[HSE06] monoclinic HfO2 [P21/c], N on O's site, threefold O site, charge +4, 1 unpaired electron, N relaxed off the site, like an interstitial beside a vacancy: shortest N–O distance among the neighbors of N and of its initial site = 1.33 angstrom, stretching constant k(N–O) for the nearest O among atoms neighboring N or its starting site = 30.2 eV/Å², 2nd shortest N–O distance, counting neighbors of N and of its unrelaxed position = 1.35 angstrom, N–O stretching force constant for the 2nd nearest O atom among the neighbors of N and of its initial site = 25.3 eV/Å², shortest N–Hf distance among the neighbors of N and of its initial site = 2.32 angstrom, stretching constant k(N–Hf) for the nearest Hf among atoms neighboring N or its starting site = 3.8 eV/Å²